Computed values

PBEsol on r2SCAN geometries run on interstitial P in amorphous Ti47N33O20, initially placed in the largest voids and relaxed, averaged over sites (remark: the same calculation in r2SCAN missed its lab check; a learned potential made the glass; the glass settled further at some sites; some hops don't start from their lowest state; single hops understate the barrier to diffusion) finished: smallest single-jump activation barrier = 1.40 eV, solution energy at the transition state of the lowest-barrier hop (bulk P reference) = 1.16 eV
RPBE on r2SCAN geometries run on interstitial Ta in amorphous Ru72B28, initially placed in the largest voids and relaxed, averaged over sites (remark: the same calculation in r2SCAN missed its lab check; a learned potential made the glass; other atoms move most in some hops; some hops end in hardly any well; single hops understate the barrier to diffusion) finished: smallest single-jump activation barrier = 2.10 eV
PBEsol on r2SCAN geometries run on interstitial Au in amorphous WSi2, initially placed in the largest voids and relaxed, averaged over sites (remark: the same calculation in r2SCAN missed its lab check; a learned potential made the glass; other atoms move most in some hops; single hops understate the barrier to diffusion) finished: smallest single-jump activation barrier = 1.25 eV, solution energy at the transition state of the lowest-barrier hop (bulk Au reference) = 1.51 eV
RPBE on r2SCAN geometries run on interstitial Pt in amorphous Cu50Zr50, initially placed in the largest voids and relaxed, averaged over sites (remark: the same calculation in r2SCAN missed its lab check; a learned potential made the glass; other atoms move most in some hops; single hops understate the barrier to diffusion) finished: smallest single-jump activation barrier = 0.83 eV